Compound & Symmetry & System & Functional & E_surf [J/m^2] \\
\hline
AlAuAsBr & Cc & (010) slab, 9.1 Å thick film & PET-OMat-S (machine-learned potential) & 0.22 \\